Calculated properties

Calculations on a Si dangling bond (backed by two Si and one Ge, a model of the Pb1 centre) with added H near the interface of SiO2 on pseudomorphic Si0.75Ge0.25(001) with the in-plane lattice constant of Si (z = 1.0 Å into Si0.75Ge0.25, with z = 0 at interface 1) with HISS (remark: one site in one model; shallow levels aren't counted; a lower structure may be missing) yield a charge state stable throughout the band gap of Si0.75Ge0.25 of 0.00 e.

With HSE06, we obtain for Al on Si's site near the interface of pseudomorphic Si0.75Ge0.25 on Si(001) (site with 4 bonded Si neighbours, 2.0 Å into Si from interface 1) (remark: one site in one model; shallow levels aren't counted) a charge state stable throughout the band gap of Si0.75Ge0.25 of -1 e.